{"compound": "Fe3Pt4In", "space_group": "#47", "method": "PBEsol", "average volume per atom [Å^3/atom]": 14}
{"compound": "Ti6CrMn2Ir3", "space_group": "#65", "method": "r2SCAN", "density of states within about 0.4 eV of the Fermi energy [states/eV per atom]": 0.543, "ΔH_mix relative to Ti6CrMn5 (Cmmm) and Ti6CrIr5 (Cmmm) [meV per atom]": -106.1}
{"compound": "HfV3C4", "space_group": "#166", "method": "PBEsol", "lowest Γ-point phonon frequency excluding acoustic modes (imaginary reported as negative) [cm-1]": 130.8}
{"compound": "YPdTl", "space_group": "#157", "system": "neutral palladium vacancy (V_Pd) (next to 3 Tl and 6 Y), simulation box of 27 atoms", "method": "r2SCAN", "mean outward displacement of first-shell atoms from the defect site [angstrom]": -0.001, "max. displacement of host atoms [angstrom]": 0.162}
{"compound": "Ca2LaCu", "space_group": "#99", "method": "r2SCAN", "formation energy [eV per atom]": 0.0}
{"compound": "NbMo", "space_group": "P4/nmm", "method": "PET-OMAD-S (machine-learned potential)", "lowest Γ-point phonon frequency excluding acoustic modes (imaginary reported as negative) [cm-1]": 135.0}
{"compound": "NbAu2", "space_group": "#191", "system": "yttrium incorporated on the niobium sublattice (Y_Nb), sublattice concentration 1/9", "method": "HSE06", "density of states within about 0.4 eV of the Fermi energy [states/eV per atom]": 0.256}
{"compound": "Y2AgGa9", "space_group": "P4/mmm", "system": "neutral Ag-on-Y antisite, 24-atom cell, from the pure elements", "method": "LDA", "remark": "doubtful: it includes the strain energy of another functional's geometry", "E_form [eV]": 2.8}
{"compound": "Lu2Te3", "space_group": "#148", "system": "(11-20) surface plane, 14.6 Å thin film", "method": "PET-OMAD-S (machine-learned potential)", "surface energy σ [J m-2]": 0.5}
{"compound": "LaRu4Cu3O12", "space_group": "#204", "system": "sulfur incorporated on the oxygen sublattice (S_O), sublattice concentration 1/24", "method": "HSE06", "remark": "doubtful: the cell isn't fully relaxed", "substitutional energy [eV]": 2.0}
{"compound": "Ca8As5S", "space_group": "#82", "method": "r2SCAN", "density of states within about 0.4 eV of the Fermi energy [states/eV per atom]": 0.470}
{"compound": "HfPt4S4Se6", "space_group": "#12", "system": "ultrathin sheet, thickness 1 layer", "method": "r2SCAN", "calculated band gap [eV]": 1.3}
{"compound": "Nb2WS5Se", "space_group": "#8", "system": "ultrathin sheet, thickness 1 layer", "method": "r2SCAN+D3(BJ)", "mean nearest-neighbour distance [angstrom]": 2.439, "z_max − z_min of the atomic positions [angstrom]": 3.266, "lattice constant a [angstrom]": 5.738, "lattice constant b [angstrom]": 9.917}
{"compound": "Y5PtSe4", "space_group": "I4/mmm", "system": "(100) surface, 8.0 Å film", "method": "PBEsol", "electron work function [eV]": 3.2}
{"compound": "Mn2FePt3Ni6", "space_group": "P4/mmm", "system": "Ge substituting for Ni (next to 4 Mn, 4 Ni and 4 Pt), 1 in 24", "method": "SOGGA", "remark": "doubtful", "net magnetic moment of the simulation cell (spin only) [Bohr magnetons]": 56.24}
{"compound": "SnSi5", "space_group": "#36", "system": "neutral tin vacancy (V_Sn), simulation box of 36 atoms", "method": "HSE06", "density of states within about 0.4 eV of the Fermi energy [states/eV per atom]": 0.126}